DFT results

Cs$_2$KCdF$_6$ in C2/m | N12 | mean density of states in a window of roughly ±0.2 eV centred on E$_F$ 0.972 states/eV per atom
FeVF$_6$ in Fm$\bar{3}$m, lattice parameters set to FeNbF$_6$ values | r²SCAN (remark: doubtful: the cells may be in different spin or electronic states, so their differences needn't come from the stated change) | net magnetic moment μ 0.85 μ_B/atom